Calculated properties

formula, symmetry, system, theory, remark, result
amorphous oxide with a metal composition of In:Ga:Zn = 1:3:6, -, "Ga atom (neighbours O at 1.84, 1.85 and 1.86 Å; nearest metal Zn at 2.62 Å; 3.08 Å from the defect) with the most spin in its sphere at an O vacancy holding one H (charge 0; as H on metal; the missing O was bonded to 2 Ga and 2 Zn; nearest metals Zn at 1.8 Å, Zn at 2.2 Å, Ga at 2.7 Å, Ga at 3.1 Å and Ga at 3.4 Å)", r²SCAN, a learned potential made the glass; this form is never the stable one in HSE06, s contribution to the local spin moment in the PAW sphere 0.111 electrons; p-orbital spin population in the atom's PAW sphere 0.100 electrons; d component of the site-projected spin magnetisation (PAW sphere) 0.010 electrons
the gas-phase dissociation SiHFClI → SiHClI + F, -, -, r2SCAN-D4//ωB97X-D3(BJ), not checked against measurements, bond dissociation energy (BDE) at 0 K 6.31 eV
C2H4 adsorbed on Ru(0001), -, -, RPBE//rev-vdW-DF2, the same calculation in rev-vdW-DF2 missed its lab check on binding energies, "ΔG_ads (harmonic approximation, 200 °C, 10 Pa) 0.66 eV; ΔG_ads (harmonic approximation, 300 °C, 10 Pa) 0.92 eV; ΔG_ads (harmonic approximation, 400 °C, 10 Pa) 1.17 eV"
wurtzite GaN, P63mc, "Al on Ga's site next to interstitial N, charge -1, atom: Al with 5 N at 1.85 to 1.96 Å, part of the defect", HSE06 ΔSCF on r2SCAN geometries, "such values missed their lab check, which had only other elements", Al 2p binding energy minus that of aluminum substituting for gallium in charge state 0 -0.73 eV
amorphous In-Ga-Zn oxide (In:Ga:Zn = 5:1:3), -, "O atom (bonded to 2 In and 2 Zn; 3.07 Å from the defect) at an O vacancy holding one H (charge +1; as H on metal; the missing O was bonded to 3 In and 1 Zn; nearest metals Zn at 1.6 Å, In at 2.1 Å, In at 2.6 Å, Zn at 3.0 Å and In at 3.0 Å)", HSE06 on r2SCAN geometries, such values missed their lab check; a learned potential made the glass, ¹⁷O quadrupole coupling C_Q (eQV_zz/h) -2.66 MHz
clean W(110), -, "reaction Si2Cl6 → Si2Cl3* + Cl* + Cl* + Cl* (in which further bonds part too), 1.13 nm² surface unit cell, gas-phase pressure of 10 Pa", transition-state theory on optB88-vdW//r2SCAN+rVV10, "r2SCAN+rVV10 missed its lab check on sticking probabilities; a lower, reacted state exists", "activation energy for reaction out of the adsorbed state from the Arrhenius equation at 250 °C 0.11 eV; log10 of the first-order rate constant for reaction of the adsorbed species, in s⁻¹, at 250 °C 11.2; log10 of the reaction probability at 250 °C -0.4"
amorphous In-Ga-Zn oxide (In:Ga:Zn = 5:1:6), -, "O atom (bonded to 1 In, 1 Ga and 1 Zn; 2.94 Å from the defect) at interstitial H (charge -1; as H on metal; nearest metals Zn at 1.6 Å, In at 2.0 Å, Zn at 3.0 Å, Ga at 3.1 Å and Zn at 3.2 Å)", r²SCAN, such values missed their lab check; a learned potential made the glass; usually not the lowest form at this charge, ¹⁷O quadrupole coupling C_Q (eQV_zz/h) 4.82 MHz; η_Q 0.56
the gas-phase ion-pair formation e⁻ + GeHEt3 → GeHEt2⁻ + C2H5⁺ + e⁻, -, -, r2SCAN-D4//ωB97X-D3(BJ), not checked against measurements, thermodynamic threshold energy at 0 K 9.95 eV
amorphous In-Ga-Zn oxide (In:Ga:Zn = 3:1:2), -, "O atom (bonded to 2 In and 2 Zn; 3.05 Å from the defect) at an O vacancy (charge +2; the missing O was bonded to 3 In and 1 Zn; nearest metals Zn at 1.9 Å, In at 2.3 Å, In at 2.4 Å, In at 2.6 Å and In at 3.4 Å)", r²SCAN, such values missed their lab check; a learned potential made the glass; includes a lasting rearrangement of the glass, ¹⁷O quadrupole coupling C_Q (eQV_zz/h) 3.67 MHz; η_Q 0.88
Zr2Ga3, Fdd2, "r2SCAN structure, axes c < a < b", HSE06, -, Sharvin conductance per unit area through the (111) plane 0.428 ×10¹⁵ S/m²
transition state on the gas-phase abstraction pathway from Si(OCH₃)₄ + H to Si(OCH₂)(OCH₃)₃ + H₂, -, on the doublet surface, ωB97X-D3(BJ), -, magnitude of the imaginary vibrational frequency 1414 cm^-1; net charge of the first reactant fragment from Hirshfeld population analysis 0.04 e; sum of atomic spin populations over the first reactant 0.57
Al₂O₃ on the Ga-terminated GaAs(001) surface, -, Al atom (bonded to 6 O at 1.80 to 2.19 Å; 2.0 Å into the amorphous Al2O3 from the interface) in a stack, HSE06 ΔSCF, atoms' shifts narrowly missed their lab check; one small model of the interface; the frozen core made Al's shifts 12% off in test molecules, "Al 2p core-electron binding energy shift (ΔCEBE), with the a-Al₂O₃ interior average set to zero -1.02 eV"
"Al,V co-doped antipolar orthorhombic Pbca ZrO₂ with 9.38% Al and 9.38% V on the cation sites", -, "0 GPa, Zr₂₆Al₃V₃O₆₄ quasirandom supercell, single configuration", PBEsol, not checked against measurements, calculated band gap (counting any defect levels) 1.91 eV
the gas-phase ion-pair formation e⁻ + Ru(PhEt)(chd) → Ru(PhEt)⁻ + chd⁺ + e⁻, -, "PhEt: ethylbenzene, chd: 1,3-cyclohexadiene", r2SCAN-D4//ωB97X-D3(BJ), not checked against measurements, thermodynamic threshold energy at 0 K 10.80 eV
gas-phase reaction Zr(N(CH3)2)4 → ZrH(N(CH3)2)3 + CH3NCH2, -, -, r2SCAN+rVV10//PBE0-D3(BJ), the same calculation in ωB97M-V missed its lab check on main-group barriers; the saddle lies below the separated products, "activation enthalpy ΔH‡ at 298 K, one step 165.7 kJ mol⁻¹"
bare TiN(100), -, "reaction MoO2Cl2 → MoO2Cl* + Cl* at a full inhibitor layer of HCOOH (bound by HCOOH → CHO2* + ½ H2; 5.6 per nm²), 1.78 nm² cell, gas at 10 Pa", transition-state theory on optB88-vdW//r2SCAN+rVV10, "not checked against measurements; from a constrained structure, not a true saddle; the inhibitors move aside, over an unknown barrier; with estimated vibrations", "log10 of the first-order rate constant for reaction of the adsorbed species, in s⁻¹, at 400 °C -3.1"